First-principles data

Within PBE0-D3(BJ), gaseous [Sr(NMe2)2]2 is found to have a shortest Sr-N bond length (center to ligand) of 2.324 angstrom, a largest Sr-N separation between central Sr and a ligand N of 2.667 angstrom, an intrinsic atomic orbital charge on the central Sr of 1.84 e, a Bader charge of the central Sr atom of 1.58 e and a d(M···M), M = central atom of 3.275 angstrom.